DFT results

Calculations on gallium-site calcium next to nitrogen-site phosphorus (Ca_Ga–P_N) in wurtzite GaN (charge 0, spin 1/2, about C3v symmetry, nucleus: Ga with 3 N at 1.91 to 1.95 Å and 1 P at 2.23 Å, 2.23 Å from the atom with the most spin, mean of 3 alike) with r²SCAN on HSE06 geometries (remark: the isotropic part lacks core polarization; in a test radical the isotropic part was over 25% off the all-electron value) yield a ⁶⁹Ga isotropic hyperfine coupling of -52.4 MHz and an anisotropic part (A∥ − a_iso)/2 of the ⁶⁹Ga hyperfine interaction of 1.09 MHz.